{"formula": "SeOCl → SeO + Cl (gas phase)", "xc": "CCSD(T)//ωB97X-D3(BJ)", "remark": "not checked against measurements", "BDE at 0 K [eV]": 2.24}
{"formula": "the gas-phase dissociation HfCl3(acac) → HfCl2(acac) + Cl", "case": "acac: acetylacetonato", "xc": "PBE0-D3(BJ)//ωB97X-D3(BJ)", "remark": "not checked against measurements", "BDE at 0 K [eV]": 4.21}